Formula  Space group  System  Functional  Result  measured
trigonal HfNbMo₂N₄  P3̄m1  P3̄m1 chemical order, 33% hetero-pairs  AM05  mean density of states in a window of roughly ±0.4 eV centred on EF 0.486 states/eV per atom  -
orthorhombic Cs₃KRb₂S₆  Imm2  -  PBEsol  mean atomic volume 38.2 A^3/atom  -
CoPtPdNi  P2/m  -  MACE-MPA-0 (machine-learned potential)  lowest optical phonon frequency at Γ (imaginary shown as negative) 48.48 cm-1  -
NaCdF3  R3c  -  PBEsol  bulk modulus 57 GPa  -
trigonal In₄Ga₂Te₃Se₃  P3m1  -  HSE06+D3  mean atomic volume 31.4 A^3/atom  -
tetragonal InSc₄N₅  I4/m  -1.5% equibiaxial strain in (001)  PBEsol  mean atomic volume 11.2 A^3/atom  -
monoclinic VCuTe₂  P2₁/m  parallel spin alignment  HSE06  total magnetic moment per atom 0.52 Bohr magnetons per atom  -
monoclinic C₅H₃Cl₂HgI₂Bi  C2/c  -  r2SCAN+D3(BJ)  mean atomic volume 22.0 A^3/atom  -
tetragonal RuCuAl₄  P4/mmm  +0.75% equibiaxial strain in (001)  r²SCAN  lattice constant a 4.144 Å; cell parameter along the c axis 5.734 Å; density 4.596 g/cc; mean distance to the closest neighbouring atom 2.516 Å; d_min(Al–first shell) 2.514 Å; longest Al–neighbour distance in the first coordination sphere 2.525 Å  -
monoclinic Pb₂SnZnTe₄  Pm  -  r2SCANh  calculated bandgap energy 1.47 eV  -
Ir3CuAl4  I4/mmm  I4/mmm order with 42% unlike pairs  SevenNet-l3i5 (machine-learned potential)  mean atomic volume 13.7 A^3/atom  -
Kr  Im-3m  -  HSE06+D3  calculated smallest valence-to-conduction band gap at the same k-point 8.642 eV; ΔE vs. FCC 4.28 meV per atom  Kr (solid, Fm-3m): band gap 11.61 eV